Computed values

With PBEsol, we obtain for Fe₃WSi₂ (space group #123) a D(E) averaged from about 0.2 eV below to about 0.2 eV above EF of 0.534 states/eV per atom.

Calculations on MnAgO₂ (space group #12) ((100) biaxial strain, ε = -2%) with HSE06 (remark: not the ground state) yield a lowest q = 0 optical phonon frequency ν_opt (minus sign if imaginary) of 76.92 cm⁻¹.